First-principles data

## short-circuited W(110)/wurtzite Al₀.₆₇Sc₀.₃₃N(0001)/W(110) capacitor, 8 cation planes thick, ordered alloy with zigzag chains of the rarer cation, bcc W strained to fit the film, abrupt single-domain model, with 1/3 N added for each outermost cation at its top interface, polarized away from the top interface
r2SCAN+rVV10 results
remark: not checked against measurements
Φn(top interface) − Φn(stoichiometric top interface): 0.26 eV